{"formula": "ReO3-type AlF3", "case": "-1% equibiaxial strain in (001)", "lab value": "unstrained AlF3 (R-3c): band gap 11.0 eV (approximate value)", "xc": "GW (G0W0@PBEsol)", "theoretical bandgap energy [eV]": 12.41}
{"formula": "Ca2CoSi3", "sg": "Pnnm", "xc": "GGA-PBE", "maximum site-projected spin moment [Bohr magnetons]": 0.000}